When Ar trapped at a vacancy of Ti in TiAlN2 [I41/amd, No. 141] is calculated with r2SCAN (remark: not checked against measurements; the small cell strains the interstitial, raising its energy; the lone vacancy reconstructs, with one Al atom moved from its own site to a site of Ti), the log10 of the vacancy concentration per host atom required to trap 50% of the Ar at 100 °C is -73.4, the log10 of the vacancy concentration per host atom required to trap 50% of the Ar at 400 °C is -40.7 and the log10 of the vacancy concentration per host atom required to trap 50% of the Ar at 800 °C is -25.5. When Ar trapped at a vacancy of Al in TiAl3 [I4/mmm] (the lowest of the inequivalent Al sites) is calculated with r2SCAN (remark: not checked against measurements; the lowest interstitial has a host atom off its site, which may take a high barrier to reach; in the undisturbed crystal it would dissolve less, bind to vacancies much more strongly and perhaps move faster), the log10 of the vacancy concentration per host atom required to trap 50% of the Ar at 100 °C is -62.7, the log10 of the vacancy concentration per host atom required to trap 50% of the Ar at 400 °C is -34.7 and the log10 of the vacancy concentration per host atom required to trap 50% of the Ar at 800 °C is -21.7.